* Al,Cl-codoped polar orthorhombic ZrO2 (Pca2₁) with Al on 3.12% of cation sites and Cl on 1.56% of anion sites, stress-free, one quasi-random Zr31AlO63Cl cell, single domain, axis 1 the long one and 3 along the polarization as counted from fluorite: LDA (remark: not checked against measurements) piezoelectric tensor component e33 -1.93 C/m², piezoelectric tensor component e31 -1.48 C/m², piezoelectric tensor component e32 -1.90 C/m², piezoelectric tensor component e15 -0.24 C/m², piezoelectric tensor component e24 0.75 C/m²